First-principles data

Ge$_{4}$Si$_{5}$C$_{3}$ in P3m1, -0.8% isotropic strain within the (0001) plane
functional: GFN1-xTB (tight binding)
cell volume per atom: 17.1 A^3/atom

TaHf$_{4}$Se$_{8}$Te$_{2}$ in P3m1
functional: SCAN
remark: doubtful: it includes the strain energy of another functional's geometry
enthalpy of formation: -1.19 eV/atom